Calculated properties

1. tetragonal (P42/nmc) HfO2 with Ni on 6.25% of the cation sites and compensating vacancies on 3.12% of the O sites, stress-free, one quasi-random Hf30Ni2O62 cell: r2SCAN+rVV10 (remark: the tetragonal cell is distorted, and is tetragonal only on average) mass density 10.236 g cm⁻³, effective phonon frequency of the polar modes 239 1/cm